Computed values

bare Cu(111) slab, one impact of a neutral 50 eV Ar atom, normal incidence, aim line 0.71 Å off one topmost Cu and 1.90 Å off a second topmost Cu, 0 K | PBEsol molecular dynamics (remark: not checked against measurements; one trajectory, not a mean) | number of bonds newly made in the slab between the atoms left, after relaxation 10